First-principles data

NbRu2Ag [P4/mmm] | SCAN+rVV10 | density of states N(E) averaged over approximately E_F ± 0.2 eV 0.760 states/eV per atom | Fermi-surface average of v_F 4.037 10⁵ m/s
In6N4PAs [P3m1], -2% biaxial strain in the (0001) plane | r2SCAN (remark: doubtful) | energy difference ΔE with respect to the unstrained lattice 9.390 meV per atom
Ti5In3 [Cmmm], on the lattice of Ti5Mg3 | PBEsol | bulk modulus K 112 GPa
Cr6CoRh [P-4m2] | PBEsol (remark: doubtful) | magnetization M 0.15 Bohr magnetons per atom
C2H4N2NiSe4 [P21/c], on the lattice of C2H4N2NiS4 | rVV10 | average nearest-neighbor distance ⟨d_NN⟩ 1.433 Å | Se-site bond distance averaged over the first neighbor shell 1.889 Å
CsNa2AsSe4 [I-42m] | AK13 | average ε_∞ 3.461 | long-wavelength index of refraction (isotropic average) 1.860 | optical birefringence (extraordinary minus ordinary) 0.010
BaCoGa6 [P4/mmm] | HSE06 | computed bandgap energy 0.00 eV
Pb4HgS5 [I4/mmm] | PET-MAD-S 1.6 (machine-learned potential) | mean atomic volume 26.1 A^3/atom
LaRh2Ga2 [P4/nmm] | PET-OMat-S (machine-learned potential) | enthalpy of formation -0.81 eV atom⁻¹
InGeS3 [C2/m], at 1 GPa | mBJ | m_e* 0.37 m_0
BeHg3Se3Te [Amm2] | PBEsol | mean atomic volume 27.0 A^3/atom
Tl2PbGe2Te4 [C2/m] | SevenNet-0 (machine-learned potential) | lowest Γ-point phonon frequency excluding acoustic modes (imaginary reported as negative) 21.00 cm^-1